When MgZn5O6 [P3m1] (+1.6% biaxial strain in the (10-10) plane, other dimensions held) is calculated with MACE-MPA-0+D3(BJ) (machine-learned potential), the energy relative to the unstrained cell is 5.629 meV/atom and the mean in-plane stress, positive in tension is 4.478 GPa.
We ran PBEsol on ZnTe (zinc telluride) ((001) biaxial strain, ε = +2.4%) and found that its energy relative to the unstrained cell is 6.101 meV/atom and its mean in-plane stress, positive in tension is 1.468 GPa.